{"formula": "loss of one H atom from adsorbed CH3OH to the Ir(111) surface, leaving CH3O* and H*", "xc": "harmonic transition-state theory on optB88-vdW//rev-vdW-DF2", "remark": "the same calculation in rev-vdW-DF2 missed its lab check on barriers", "base-10 logarithm of the forward reaction rate constant in s⁻¹ at 200 °C": 6.6, "base-10 logarithm of the forward reaction rate constant in s⁻¹ at 300 °C": 7.6, "base-10 logarithm of the forward reaction rate constant in s⁻¹ at 400 °C": 8.3, "300 °C reverse rate constant per site at unit coverages, log10(k/s⁻¹)": 8.3, "base-10 logarithm of the reactive sticking coefficient at 300 °C": -2.9}